DFT results

## RbCoSbCl6 [P312]
r2SCAN+U+rVV10 results
electron density of states mass: 12 m_e
effective density of conduction states at 300 K: 1.1e+21 per cm³
distance to the next conduction band of its spin: 0.59 eV
distance to the conduction bottom of the other spin: 0.99 eV
hole mass: 12 m_e
hole density of states mass: 10 m_e

## Br6 Cs1 Hg1 V1 [C2]
r2SCAN+U+rVV10 results
electron density of states mass: 7.1 m_e
effective density of conduction states at 300 K: 4.8e+20 per cm³
distance to the next conduction band of its spin: 1.10 eV
hole mass: 16 m_e
hole density of states mass: 9.9 m_e
effective density of valence states at 300 K: 7.9e+20 per cm³

## BaIn2UBr8 [P2/m]
r2SCAN+U results
electron density of states mass: 9.0 m_e
effective density of conduction states at 300 K: 6.8e+20 per cm³
distance to the next conduction band of its spin: 0.03 eV
distance to the conduction bottom of the other spin: 1.06 eV
hole mass: 2.9 m_e
hole density of states mass: 1.8 m_e

## Rb2Pt(SeO3)2 [C2/m]
r2SCAN+rVV10 results
electron density of states mass: 3.2 m_e
effective density of conduction states at 300 K: 1.5e+20 per cm³
distance to the next conduction band: 0.98 eV
hole mass: 7.8 m_e
hole density of states mass: 15 m_e
effective density of valence states at 300 K: 1.5e+21 per cm³

## Mo2 O7 Zn1 [P21]
DFT-r2SCAN results
electron density of states mass: 11 m_e
effective density of conduction states at 300 K: 8.7e+20 per cm³
distance to the next conduction band: 0.00 eV
hole mass: 4.9 m_e
hole density of states mass: 6.5 m_e
effective density of valence states at 300 K: 4.1e+20 per cm³

## Cl6 Hg1 Ir1 Rb1 [P312]
r2SCAN+rVV10 results
electron density of states mass: 1.2 m_e
effective density of conduction states at 300 K: 3.2e+19 per cm³
distance to the next conduction band: 0.29 eV
hole mass: 6.3 m_e
hole density of states mass: 12 m_e
effective density of valence states at 300 K: 1e+21 per cm³

## LiAg3TiSe4 [P-43m]
r2SCAN+rVV10 results
electron density of states mass: 4.0 m_e
effective density of conduction states at 300 K: 2e+20 per cm³
distance to the next conduction band: 0.21 eV
hole mass: 0.71 m_e
hole density of states mass: 1.7 m_e
effective density of valence states at 300 K: 5.3e+19 per cm³

## Ca2 F6 Pd1 [Cmce]
DFT-r2SCAN results
electron density of states mass: 35 m_e
effective density of conduction states at 300 K: 5.2e+21 per cm³
distance to the next conduction band: 0.00 eV
hole density of states mass: 39 m_e
effective density of valence states at 300 K: 6.2e+21 per cm³
distance to the next valence band: 0.00 eV

## Ca2PoI2 [P-3m1]
r2SCAN+rVV10 results
electron density of states mass: 1.4 m_e
effective density of conduction states at 300 K: 4e+19 per cm³
distance to the next conduction band: 1.14 eV
hole mass: 0.95 m_e
hole density of states mass: 2.3 m_e
effective density of valence states at 300 K: 8.5e+19 per cm³

## Na1 O3 Ra1 Tl1 [C2/c]
DFT-r2SCAN results
electron density of states mass: 0.32 m_e
effective density of conduction states at 300 K: 4.6e+18 per cm³
distance to the next conduction band: 2.46 eV
hole mass: 2.7 m_e
hole density of states mass: 5.4 m_e
effective density of valence states at 300 K: 3.1e+20 per cm³

## Ba1 Bi1 Na1 O6 Zr1 [F-43m]
DFT-r2SCAN results
electron density of states mass: 0.74 m_e
effective density of conduction states at 300 K: 1.6e+19 per cm³
distance to the next conduction band: 3.46 eV
hole mass: 2.1 m_e
hole density of states mass: 8.7 m_e
effective density of valence states at 300 K: 6.4e+20 per cm³

## Na8GeP4 [Fd-3m]
DFT-r2SCAN results
electron density of states mass: 0.20 m_e
effective density of conduction states at 300 K: 2.3e+18 per cm³
distance to the next conduction band: 0.69 eV
hole mass: 3.2 m_e
hole density of states mass: 12 m_e
effective density of valence states at 300 K: 1e+21 per cm³